First-principles data

Calculations on a neutral Cl vacancy (site 2 of 8) in W6PCl17 [Imm2] (24-atom cell, from the pure elements) with r²SCAN+D3(BJ) yield an E_f of 3.12 eV.
With r²SCAN+rVV10+SOC, we obtain for P_{Ga}⁰ (site 7 of 8) in Ga8P5Sb3 [Pm, No. 6] (32-atom cell, μ_i = μ_i(pure element)) (remark: doubtful: it includes the strain energy of another functional's geometry) an E_f of 1.83 eV.
With DFT-LDA, we obtain for a neutral Ni vacancy (next to 4 Ge and 8 Ni) in TiNi6Ge [P4/mmm] (32-atom cell, from the pure elements) (remark: doubtful: it includes the strain energy of another functional's geometry) an E_f of 1.45 eV.
With DFT-LDA, we obtain for a neutral H interstitial in Y3InO [P63/mmc] (30-atom cell, from the pure elements) (remark: doubtful: it includes the strain energy of another functional's geometry) an E_f of -1.23 eV.
Calculations on V_{Mn}⁰ in MnRbSe2 [I-4m2, No. 119] (36-atom cell, μ_i = μ_i(pure element)) with PET-OMat-S (machine-learned potential) yield an E_f of 1.62 eV.
Calculations on a neutral Au vacancy (site 3 of 7) in Au12In3Bi [Amm2] (32-atom cell, from the pure elements) with r²SCAN+SOC (remark: doubtful: it includes the strain energy of another functional's geometry) yield an E_f of 0.14 eV.
With r²SCAN+SOC, we obtain for V_{Br}⁰ in IrK2Br6 [Fm-3m, No. 225] (36-atom cell, μ_i = μ_i(pure element)) (remark: doubtful: it includes the strain energy of another functional's geometry) an E_f of 1.35 eV.
Calculations on a neutral B-on-As antisite (site 2 of 6) in GaBAs2 [P3m1] (48-atom cell, from the pure elements) with DFT (PBEsol) yield an E_f of 2.33 eV.
With SevenNet-0 (machine-learned potential), we obtain for a neutral O vacancy (site 2 of 4) in BaPbTi2O6 [Amm2] (30-atom cell, from the pure elements) (remark: doubtful: it relaxed to a cell whose proportions differ from the given one's by over 8%) an E_f of 4.87 eV.
With DFT (PBEsol), we obtain for a neutral Sc interstitial in Mg2Sc6N [Fm-3m] (36-atom cell, from the pure elements) an E_f of 3.22 eV.
Calculations on V_{Se}⁰ (site 5 of 8) in Pt2SnTaSe8 [Pm, No. 6] (24-atom cell, μ_i = μ_i(pure element)) with r²SCAN+D3(BJ) yield an E_f of 1.82 eV.
With PET-MAD-S 1.6 (machine-learned potential), we obtain for V_{Pt}⁰ (site 3 of 4) in SnPt9Mg2 [P4/mmm, No. 123] (24-atom cell, μ_i = μ_i(pure element)) an E_f of 1.70 eV.